{"formula": "ZnInGaO4", "sg": "R3m, No. 160", "case": "Ca_In, ordered model, q = -1, n_def = 1×10²⁰ cm⁻³, without phonon-carrier scattering", "xc": "PBEsol (partly with r²SCAN force constants) + T-matrix and Boltzmann transport", "remark": "the same calculation in r2SCAN missed its lab check on dopants that give free carriers; the defect's scattering is probably a little low; the real, disordered material conducts heat much less well", "⟨τph-def⁻¹⟩ at 1.5 THz (IFC perturbation only) [ns⁻¹]": 0.51, "⟨τph-def⁻¹⟩ at 2 THz (IFC perturbation only) [ns⁻¹]": 37, "⟨τph-def⁻¹⟩ at 3 THz (IFC perturbation only) [ns⁻¹]": 17}
{"formula": "acetylacetonate adsorbed on Pt(111)", "case": "1.29 nm² cell, acac: acetylacetonate", "xc": "RPBE//rev-vdW-DF2", "remark": "not checked against measurements; at best metastable in rev-vdW-DF2; a forced packing, past saturation", "ΔEf per adsorbate at θ = 7.0 nm⁻² (ref. CH4(g), H2O(g), H2(g)) [eV]": 9.01}
{"formula": "gaseous Te(NHMe)2", "case": "name: bis(methylamido)tellurium", "xc": "G0W0@ωB97X-D3(BJ)//ωB97X-D3(BJ)", "remark": "not checked against measurements", "electron binding energy of occupied level 2, numbered downward from the highest with degenerate levels taken together [eV]": 8.8, "electron binding energy of occupied level 3, numbered downward from the highest with degenerate levels taken together [eV]": 9.9, "electron binding energy of occupied level 4, numbered downward from the highest with degenerate levels taken together [eV]": 11.2, "electron binding energy of occupied level 5, numbered downward from the highest with degenerate levels taken together [eV]": 12.9, "electron binding energy of occupied level 6, numbered downward from the highest with degenerate levels taken together [eV]": 14.0, "electron binding energy of occupied level 7, numbered downward from the highest with degenerate levels taken together [eV]": 14.5}
{"formula": "wurtzite BeO", "sg": "P63mc", "case": "interstitial N, charge -1", "xc": "DFT-r2SCAN", "N self-force constant along the softest principal axis [eV/Å²]": 18.8, "intermediate principal value of the onsite force-constant tensor Φii of the nitrogen atom [eV/Å²]": 36.3, "on-site spring constant k_max of nitrogen in the direction of greatest stiffness [eV/Å²]": 49.1}